According to a mean-field microkinetic model on rev-vdW-DF2 (worse than guessing on published processes), Ru thermal ALD on Ru(0001) with RuOF4 as the precursor and Zn(C2H5)2 as the co-reactant (doses: 10 Pa for 2 s then 100 Pa for 10 s, with 5 s purges) (remark: this model missed its lab check; rests on which adsorbates are assumed to crowd each other; the precursor may go on decomposing, so the real window may end far lower; the film may be impure; by-products leave only because the model's crowding weakens their binding) has a highest temperature of the ALD window (scanned from 50 to 400 °C) of 400 °C.
According to a mean-field microkinetic model on r2SCAN+rVV10//rev-vdW-DF2 (worse than guessing on published processes), thermal ALD growth of Rh on the Rh(111) surface by alternating (η5-C5H5)Rh(η4-C4H6) and H2O pulses (doses: 10 Pa for 2 s then 100 Pa for 10 s, with 5 s purges) (remark: this model missed its lab check; the precursor already loosens a ligand as it lands; the model has no sink for the precursor's carbon, so any that stays limits growth; no sign that the precursor is stable; the slab's lower magnetic state isn't used) has a highest temperature of the ALD window (scanned from 50 to 400 °C) of 400 °C.
At the a mean-field microkinetic model on optB88-vdW//rev-vdW-DF2 (worse than guessing on published processes) level, thermal ALD of Ir on Ir(211) from Ir(cod)Cp, then H2O (doses: 10 Pa for 2 s then 100 Pa for 10 s, with 5 s purges, cod: 1,5-cyclooctadiene) (remark: this model missed its lab check; every site acts as a step edge in the model; the model has no sink for the precursor's carbon, so any that stays limits growth; no sign that the precursor is stable) shows a highest temperature of the ALD window (scanned from 50 to 400 °C) of 400 °C.